First-principles data

Calculations on MgO(111) pre-hydroxylated to 13.1 bridging OH/nm², with 13.1 OH/nm² subsequently displaced by Cl (cell area 0.92 nm²) with r2SCAN+rVV10 (remark: a rebuilt layer, which a real surface needn't reach; from a provisional projection) yield a mean ICOHP for Cl-Mg pairs where the added Cl binds to 2 Mg of -1.46 eV and a mean ICOBI per Cl–Mg bond, added Cl with 2 Mg neighbors of 0.20.